First-principles data

DFT-LDA gives a neutral O interstitial in AgCuAl6 (space group Fm-3m) (32-atom cell) a density of states within about 0.4 eV of the Fermi level of 0.346 states/eV per atom. r²SCAN gives MgHgZn<sub>2</sub>S<sub>4</sub> (space group I-42m) a lattice constant a of 5.545 Å and a lattice constant c of 11.33 Å.